Computed values

bare Ru(0001), reaction [C11H19O2]* + Ru(tmm)(CO)3 → [C11H19O2]Ru(tmm)(CO)2* + CO (Ru(tmm)(CO)3 = tricarbonyl(trimethylenemethane)ruthenium) at a full inhibitor layer of 2,2,6,6-tetramethyl-3,5-heptanedione (enol) (bound by Hthd → C11H19O2* + ½ H2; 1.9 per nm²), 1.57 nm² cell by optB88-vdW//r²SCAN+rVV10 (remark: not checked against measurements) => final-state energy with products adsorbed, relative to reactants at infinite separation 0.98 eV, overall reaction energy, separated reactants to separated products 1.25 eV